Computed values

Ga1 Mn2 N1 Ni1 [P4/mmm] by MACE-MPA-0 (machine-learned potential) -> stiffness matrix element C44 61.67 GPa, Poisson's ratio (Voigt–Reuss–Hill average) 0.285, isotropic aggregate V$_P$ 5.605 km s⁻¹, polycrystalline shear wave velocity 3.075 km s⁻¹, Debye temperature (elastic) 455.2 K